Calculated properties

| crystal | case | method | remark | activation barrier from the adsorbed state [eV] | ETS relative to the separated reactants [eV] |
|---|---|---|---|---|---|
| SiOCH, modeled as methylated amorphous SiO2 with 2.8 Si-CH3 and 1.4 OH per nm² | reaction O-H* + SiH4 → O-SiH3* + H2, 1.45 nm² of surface per supercell | ωB97M-V//r2SCAN+rVV10 | r2SCAN+rVV10 missed its lab check on barriers; one patch of a glass that a learned potential made; the slab may have a lower form | 1.78 | 1.46 |